PbSn4S5 [I4/mmm] | vdW-DF | lowest optical phonon at the zone centre (negative if imaginary): -73.52 cm⁻¹
Ba$_{3}$Al$_{2}$Si$_{2}$ [Immm, No. 71] | r2SCAN meta-GGA | calculated band gap: 0.0 eV
zinc oxide, biaxial ε$_{∥}$ = +1.5%, (0001) plane | Tersoff (force field) | energy relative to the unstrained cell: 3.648 meV/atom | mean in-plane stress, positive in tension: 3.314 GPa
Ti$_{4}$Co$_{5}$Ni [P4/mmm, No. 123] | r2SCAN+rVV10 (remark: doubtful) | density of states within about 0.2 eV of the Fermi level: 0.751 states/eV per atom | largest spin moment on one atom: 1.395 μB